Computed values

A $\mathrm{V_{Zn}}^{×}$ center (site 1 of 5) in monoclinic zinc sulphide (ZnS) [Cm] (30-atom simulation cell) was studied in GGA-PBEsol, where its mean outward shift of the defect site's first shell of neighbours equals -0.079 Å and its largest shift of a host atom equals 0.090 Å.

A $\mathrm{Bi_{Sn}}$ center (site 2 of 2) in trigonal TiSn$_2$S$_3$Se$_3$ [P3m1] (1 of 8 replaced) was studied in PBE+D3(BJ), where its substitution energy equals 1.22 eV.

Al2GaInO6 [No. 8] was studied in GGA-PBEsol, where its calculated band gap equals 2.66 eV.

A $\mathrm{V_{Ta}}^{×}$ center in M'-yttrium tantalate (24-atom supercell, elemental reference states) was studied in MACE-MPA-0 (machine-learned potential), where its formation energy equals 17.19 eV.